Simulation summary

According to transition-state theory with Eckart tunneling on PBE0-D3(BJ)//ωB97X-D3(BJ), the gas-phase reaction Pt(CH3)2(cod) + TiCl4 → Pt(CH3)Cl(cod) + Ti(CH3)Cl3 (cod: 1,5-cyclooctadiene) (remark: not checked against measurements) has a log10 of the rate constant in cm³ molecule⁻¹ s⁻¹ (100 °C, high-pressure limit) of -24.7, a log10 of the rate constant in cm³ molecule⁻¹ s⁻¹ (200 °C, high-pressure limit) of -22.9, a log10 of the rate constant in cm³ molecule⁻¹ s⁻¹ (300 °C, high-pressure limit) of -21.7 and a log10 of the rate constant in cm³ molecule⁻¹ s⁻¹ (400 °C, high-pressure limit) of -20.8.